First-principles data

| Compound | Space group | Theory | Result |
|---|---|---|---|
| Fe4Pt5 | #139 | LDA | density of states within about 0.2 eV of the Fermi energy 1.221 states/eV per atom; spin polarization around the Fermi energy -51.44 %; maximum site-projected spin moment 2.823 μB |
| Sr2MoWO6 | #2 | vdW-DF3-opt1 | density of states within about 0.2 eV of the Fermi energy 0.385 states/eV per atom |